Computed values

rev-vdW-DF2//r2SCAN+rVV10 run on octafluorocyclobutane adsorbed on bare α-Al2O3(0001), undissociated, 0.73 molecules/nm² (remark: not checked against measurements) finished: energy of adsorption, negative when adsorption is favorable = -0.47 eV
r2SCAN+rVV10//rev-vdW-DF2 run on adsorbed Al(Me-amd)(CH3)2 on NiAl(110) with Al/Ni termination, Me-amd: N,N'-dimethylacetamidinate (remark: the same calculation in rev-vdW-DF2 missed its lab check) finished: Ead (negative = bound) = -1.54 eV, formation energy referenced to solid Al and gas-phase CH4, NH3 and H2 = 3.71 eV
RPA+rSE@PBEsol//r2SCAN+rVV10 run on trimethylsiloxy-functionalized α-cristobalite SiO2(101) (2.4 OSiMe3 and 2.4 OH per nm²) with adsorbed CF2, undissociated, 0.61 molecules/nm² (remark: not checked against measurements; one of several forms of this termination; at best metastable, as a reacted form is lower in r2SCAN+rVV10) finished: energy of adsorption, negative when adsorption is favorable = -0.34 eV
rev-vdW-DF2 run on hexafluorobutadiene adsorbed on bare NiSi(010), in the setting Pnma, whose b is the shortest axis, undissociated, 0.89 molecules/nm² (remark: not checked against measurements; may include a relaxation of the slab itself; the thin slab distorts; the surface is metastable, as it has a lower form; at best metastable, as a reacted form is lower in r2SCAN+rVV10) finished: energy of adsorption, negative when adsorption is favorable = -2.28 eV
RPA+rSE@PBEsol//r2SCAN+rVV10 run on TiCl4/hydroxylated m-HfO2(-111), OH density 2.3 nm⁻² terminal and 2.3 nm⁻² bridging, undissociated, 0.76 molecules/nm² (remark: not checked against measurements; a bond of the surface opens) finished: energy of adsorption, negative when adsorption is favorable = -2.44 eV
RPBE//rev-vdW-DF2 run on Ir(acac)3 on the Si-covered Ir(111) surface (Si coverage 7.4 nm⁻²), 1.61 nm² cell, acac: acetylacetonate (remark: the same calculation in rev-vdW-DF2 missed its lab check on clean surfaces) finished: Ead (negative = bound) = -0.12 eV, change in adsorption energy relative to the clean surface (positive = weaker binding) = -1.65 eV
rev-vdW-DF2 run on SiF3I on the Si-terminated (10-12) surface of TaSi2 (remark: this method missed its lab check) finished: Ead (negative = bound) = -0.34 eV, E_f (vs. HF(g), SiH4(g), HI(g), H2(g)) = -4.77 eV
ωB97M-V//r2SCAN+rVV10 run on MeCHO adsorbed on β-Si3N4(0001) with 6.0 F and 6.0 NH per nm², undissociated, 0.67 molecules/nm² (remark: not checked against measurements) finished: energy of adsorption, negative when adsorption is favorable = -0.52 eV
vdW-DF2 run on HCl adsorbed on a bare TaC(100) slab, undissociated, 0.78 molecules/nm² (remark: the same calculation in r2SCAN+rVV10 missed its lab check; at best metastable, as a reacted form is lower in r2SCAN+rVV10) finished: energy of adsorption, negative when adsorption is favorable = -0.25 eV
r2SCAN+rVV10//rev-vdW-DF2 run on CH3I adsorbed on Si-terminated Mo3Si(110) (remark: the same calculation in rev-vdW-DF2 missed its lab check) finished: Ead (negative = bound) = -0.81 eV, formation energy (gas-phase references: CH4, HI, H2) = -0.08 eV
optB88-vdW//rev-vdW-DF2 run on Al(EtCp) adsorbed on Al/Co-terminated CoAl(110) (remark: the same calculation in rev-vdW-DF2 missed its lab check) finished: Ead (negative = bound) = -3.17 eV, formation energy relative to Al(s), CH4(g) and H2(g) = 4.55 eV
RPBE run on adsorbed HI on bare Rh(111), undissociated, 1.01 molecules/nm² (remark: the same calculation in r2SCAN+rVV10 missed its lab check; at best metastable, as a reacted form is lower in r2SCAN+rVV10) finished: energy of adsorption, negative when adsorption is favorable = -0.18 eV
r2SCAN+rVV10 run on AlMe2Cl adsorbed on fluorinated wurtzite ZnO(10-10), with 11.9 F per nm², coverage 0.75 per nm², intact (remark: not checked against measurements; counts from the monomer, though the vapour can be largely dimers; the surface is metastable, as it has a lower form; at best metastable, as a reacted form is lower in r2SCAN+rVV10; a bond of the surface opens) finished: energy of adsorption, negative when adsorption is favorable = -2.05 eV
optB88-vdW//rev-vdW-DF2 run on CH3N(CH3)CH2C(CH3)O adsorbed on the Ni(111) surface (remark: the same calculation in rev-vdW-DF2 missed its lab check) finished: Ead (negative = bound) = -1.68 eV, E_f (vs. CH4(g), H2O(g), NH3(g), H2(g)) = 3.66 eV
RPA@PBEsol//r2SCAN+rVV10 run on SiH4 adsorbed on hydroxylated β-Ga2O3(010), with 5.8 terminal OH and 5.8 bridging OH per nm², coverage 0.73 per nm², intact (remark: not checked against measurements) finished: energy of adsorption, negative when adsorption is favorable = -0.18 eV
RPBE-D3//r2SCAN+rVV10 run on H2S adsorbed on bare Ge(100), with buckled dimers (p(2×2)), coverage 0.78 per nm², intact (remark: the same calculation in r2SCAN+rVV10 missed its lab check) finished: energy of adsorption, negative when adsorption is favorable = -0.60 eV
vdW-DF2 run on SiH3Cl adsorbed on bare Cu(111), coverage 1.14 per nm², intact (remark: the same calculation in r2SCAN+rVV10 missed its lab check; at best metastable, as a reacted form is lower in r2SCAN+rVV10) finished: energy of adsorption, negative when adsorption is favorable = -0.21 eV
ωB97M-V//r2SCAN+rVV10 run on C2H4 on the fully Si–OH terminated 4H-SiC(0001) surface, undissociated, 1.02 molecules/nm² (remark: not checked against measurements; an idealized termination) finished: energy of adsorption, negative when adsorption is favorable = -0.23 eV
r2SCAN+rVV10 run on BCl3 on θ-TaN(0001) capped by one full layer of NH standing in for the next N layer, undissociated, 1.12 molecules/nm² (remark: not checked against measurements; an idealized termination; a bond of the surface opens) finished: energy of adsorption, negative when adsorption is favorable = -0.95 eV
vdW-DF2 run on PH3 adsorbed on bare W(110), coverage 0.88 per nm², intact (remark: the same calculation in r2SCAN+rVV10 missed its lab check; at best metastable, as a reacted form is lower in r2SCAN+rVV10) finished: energy of adsorption, negative when adsorption is favorable = -0.94 eV
RPBE//rev-vdW-DF2 run on EtCpH adsorbed on Al/Ir-terminated IrAl(110), EtCpH: 1-ethylcyclopentadiene (remark: the same calculation in rev-vdW-DF2 missed its lab check) finished: Ead (negative = bound) = -0.59 eV, formation energy ΔEf with respect to gaseous CH4 and H2 = 7.35 eV
optB88-vdW//rev-vdW-DF2 run on CH3Cl on the Si-terminated (111) surface of CoSi2 (remark: the same calculation in rev-vdW-DF2 missed its lab check) finished: Ead (negative = bound) = -0.33 eV, formation energy (gas-phase references: CH4, HCl, H2) = 0.49 eV
rev-vdW-DF2 run on AlMeCl2 adsorbed on bare Ru(0001), undissociated, 0.99 molecules/nm² (remark: the same calculation in r2SCAN+rVV10 missed its lab check; counts from the monomer, though the vapour can be largely dimers; at best metastable, as a reacted form is lower in r2SCAN+rVV10) finished: energy of adsorption, negative when adsorption is favorable = -2.25 eV
r2SCAN+rVV10//rev-vdW-DF2 run on adsorbed Cl atom on the Al-terminated RuAl(100) surface precovered with 5.6 CH3/nm², supercell area of 1.07 nm² (remark: the same calculation in rev-vdW-DF2 missed its lab check on clean surfaces) finished: Ead (negative = bound) = -3.79 eV, change in adsorption energy relative to the clean surface (positive = weaker binding) = 0.41 eV
r2SCAN+rVV10 run on hexafluorobutadiene adsorbed on hydroxylated rutile SnO2(110), with 4.7 terminal OH and 4.7 bridging OH per nm², undissociated, 0.78 molecules/nm² (remark: not checked against measurements; electrons probably enter the slab's conduction band, so it's sensitive to the cell and method; a lower structure may have been missed; depends on the slab's thickness; a bond of the surface opens) finished: energy of adsorption, negative when adsorption is favorable = -0.74 eV
rev-vdW-DF2//r2SCAN+rVV10 run on MeOH adsorbed on Si(110), with one H on each top Si atom, coverage 0.80 per nm², intact (remark: not checked against measurements) finished: energy of adsorption, negative when adsorption is favorable = -0.20 eV
RPBE-D3//r2SCAN+rVV10 run on GaEt3 adsorbed on Si0.5Ge0.5(100), with OH on each dimer's Si and H on its Ge, on alternate sides of the row, undissociated, 0.82 molecules/nm² (remark: not checked against measurements; one random arrangement of the alloy) finished: energy of adsorption, negative when adsorption is favorable = -0.90 eV
RPBE//rev-vdW-DF2 run on CH3Cl on the Si/Ti-terminated C54 TiSi2(131) surface (a < b < c setting) (remark: the same calculation in rev-vdW-DF2 missed its lab check) finished: Ead (negative = bound) = -0.36 eV, formation energy (gas-phase references: CH4, HCl, H2) = 0.57 eV
r2SCAN+rVV10 run on TiCl4 adsorbed on a bare RuO2(110) slab, undissociated, 0.85 molecules/nm² (remark: this method missed its lab check; the slab's magnetism is unchecked; the slab's magnetism is probably much exaggerated; at best metastable, as a reacted form is lower in r2SCAN+rVV10) finished: energy of adsorption, negative when adsorption is favorable = -1.36 eV
ωB97M-V//r2SCAN+rVV10 run on BMe3 adsorbed on hydroxylated anatase TiO2(001), with 4.7 terminal OH per nm², undissociated, 0.78 molecules/nm² (remark: not checked against measurements; the real surface's reconstruction is left out) finished: energy of adsorption, negative when adsorption is favorable = -0.51 eV
r2SCAN+rVV10 run on HBr adsorbed on freestanding monolayer h-BN, undissociated, 0.74 molecules/nm² (remark: not checked against measurements) finished: energy of adsorption, negative when adsorption is favorable = -0.20 eV
r2SCAN+rVV10 run on HBr on the unpassivated (111) face of bixbyite-phase In2O3, undissociated, 0.56 molecules/nm² (remark: not checked against measurements; at best metastable, as a reacted form is lower in r2SCAN+rVV10) finished: energy of adsorption, negative when adsorption is favorable = -0.49 eV